MnGaO3 (P-1), (001) slab; DFT (r2SCAN); surface energy: 0.82 J/m2
Sc5Zr2Ta3Os10 (R3m), (01-15) slab; DFT (r2SCAN); surface energy: 3.03 J/m2
Ac2FeAlO6 (R-3), (11-26) surface; r2SCAN+U; surface energy: 1.45 J/m2
CsAgTe (Cmcm), (100) surface; r2SCAN+rVV10; surface energy: 0.21 J/m2
ordered Ga0.25Al0.75As (P-43m), (110) slab; DFT (r2SCAN); surface energy: 0.82 J/m2
Na4Ag4GaAl7O16 (P3m1), (01-11) slab; DFT (r2SCAN); surface energy: 0.91 J/m2
ZnTaReON3 (P-4m2), (101) slab; DFT (r2SCAN) (remark: may be polar); surface energy: 1.86 J/m2
Cs11KMg2Ge16 (P2_1), (11-1) slab; DFT (r2SCAN) (remark: may be polar); surface energy: 0.22 J/m2
MgZn7Sc4Ti8Ta4O40 (P2), (001) slab; DFT (r2SCAN); surface energy: 0.92 J/m2
Sn2GeO6 (P2_1/c), (001) slab; r2SCAN+rVV10; surface energy: 1.71 J/m2
alpha-TiO (C2/m), (010) surface; DFT (r2SCAN); surface energy: 1.37 J/m2
LaNi2Ir3 (P6/mmm), (30-31) slab, without spin polarization; DFT-PBEsol; surface energy: 2.33 J/m2
spinel Y2CdSe4, (311) slab; r2SCAN+rVV10; surface energy: 0.75 J/m2
BaBeH4 (Pnma), (001) slab; DFT (r2SCAN); surface energy: 0.37 J/m2
CuBe2GaTe4 (I-42m), (111) surface; r2SCAN+rVV10 (remark: may be polar); surface energy: 0.68 J/m2
ZnMo2O7 (P2_1), (10-1) slab; DFT (r2SCAN) (remark: perhaps lowered by a distortion); surface energy: 0.23 J/m2
Tl2ZnSiS4 (I-4), (100) slab; r2SCAN+rVV10; surface energy: 0.41 J/m2
L21 Ni2TaAl, (110) slab, without spin polarization; DFT (r2SCAN); surface energy: 2.20 J/m2
SiC2H4F4 (P-1), (4-50) surface; r2SCAN+rVV10; surface energy: 0.09 J/m2
La3GaC (Pnma), (010) slab; DFT-PBEsol; surface energy: 0.83 J/m2
Zr6Pd2Hg (I4/mmm), (107) slab; DFT (r2SCAN); surface energy: 1.68 J/m2
Pm2Zr2O7 (P2_1), (010) slab; DFT (r2SCAN); surface energy: 1.17 J/m2
Ba2Ag2ZnO2Se2 (Cmce), (310) slab; DFT (r2SCAN); surface energy: 0.60 J/m2
V48Ga15BC16 (Fmm2), (010) slab; DFT (r2SCAN); surface energy: 2.52 J/m2
Cu3AlSiSe5 (Cc), (110) surface; DFT (r2SCAN); surface energy: 0.39 J/m2
Sc2Zr3CoNi4Sn5 (C2), (100) slab; DFT (r2SCAN); surface energy: 1.79 J/m2
LiAgB2S4 (I-4), (100) slab; DFT (r2SCAN); surface energy: 0.47 J/m2
Rh2HfSn (P6_3/mmc), (10-11) slab; DFT (r2SCAN); surface energy: 1.75 J/m2
half-Heusler ZrCoBi, (331) slab, without spin polarization; DFT (r2SCAN) (remark: may be polar); surface energy: 1.74 J/m2
MgAs2O6 (P-31m), (10-12) slab; r2SCAN+rVV10; surface energy: 1.13 J/m2
Al17P18H3 (R3m), (10-11) slab; DFT (r2SCAN); surface energy: 1.09 J/m2
TmAl2Ge2 (P4/nmm), (101) surface; DFT (r2SCAN); surface energy: 0.49 J/m2